First-principles data

1. [Y(SO₄)(H₂O)₇]⁺ dissolved in water, square antiprismatic, singlet, ligand bound by 1 sulfuryl O; ligand, in any protonation state: sulfate: ωB97M-V/SMD//B3LYP-D4 with no outer waters intrinsic atomic orbital charge on Y 1.46 e, intrinsic atomic orbital charge on the SO4 ligand -1.52 e, mean intrinsic atomic orbital charge per water ligand 0.15 e, intrinsic atomic orbital charge on the most positive H 0.434 e
2. [Y(HO₂)₂(H₂O)₅]⁺ dissolved in water, distorted tricapped trigonal prismatic, singlet, ligand bound by 2 O and 2 OH, protonated at coordinated O ×2; ligand, in any protonation state: peroxide: ωB97M-V/SMD//B3LYP-D4 with no outer waters intrinsic atomic orbital charge on Y 1.39 e, mean intrinsic atomic orbital charge per HO2 ligand -0.58 e, mean intrinsic atomic orbital charge per water ligand 0.15 e, intrinsic atomic orbital charge on the most positive H 0.432 e
3. aqueous [YF2(H2O)6]⁺, dodecahedral, singlet: ωB97M-V/SMD//B3LYP-D4 with no outer waters intrinsic atomic orbital charge on Y 1.43 e, mean intrinsic atomic orbital charge per F ligand -0.66 e, mean intrinsic atomic orbital charge per water ligand 0.15 e, intrinsic atomic orbital charge on the most positive H 0.430 e
4. aqueous [Y(C2O4)(H2O)7]⁺, tricapped trigonal prismatic, singlet, ligand bound by 2 carboxyl O; ligand, in any protonation state: oxalate: ωB97M-V/SMD//B3LYP-D4 with no outer waters intrinsic atomic orbital charge on Y 1.41 e, intrinsic atomic orbital charge on the oxalate ligand -1.51 e, mean intrinsic atomic orbital charge per water ligand 0.16 e, intrinsic atomic orbital charge on the most positive H 0.430 e
5. aqueous [Y(C5H7O2)(H2O)6]²⁺, dodecahedral, singlet, ligand bound by 2 carbonyl O; ligand, in any protonation state: acetylacetonate: ωB97M-V/SMD//B3LYP-D4 with no outer waters intrinsic atomic orbital charge on Y 1.44 e, intrinsic atomic orbital charge on the acetylacetonate ligand -0.46 e, mean intrinsic atomic orbital charge per water ligand 0.17 e, intrinsic atomic orbital charge on the most positive H 0.434 e
6. aqueous [Y(C6H4O2)(H2O)7]⁺, capped square antiprismatic, singlet, ligand bound by 2 phenolic O; ligand, in any protonation state: catecholate: ωB97M-V/SMD//B3LYP-D4 with no outer waters intrinsic atomic orbital charge on Y 1.39 e, intrinsic atomic orbital charge on the catecholate ligand -1.34 e, mean intrinsic atomic orbital charge per water ligand 0.14 e, intrinsic atomic orbital charge on the most positive H 0.429 e
7. [YF₃(OH)(H₂O)₂]⁻(aq), distorted octahedral, S = 0: ωB97M-V/SMD//B3LYP-D4 with no outer waters intrinsic atomic orbital charge on Y 1.41 e, mean intrinsic atomic orbital charge per F ligand -0.68 e, mean intrinsic atomic orbital charge per water ligand 0.14 e, intrinsic atomic orbital charge on the hydroxide ligand -0.64 e, intrinsic atomic orbital charge on the most positive H 0.428 e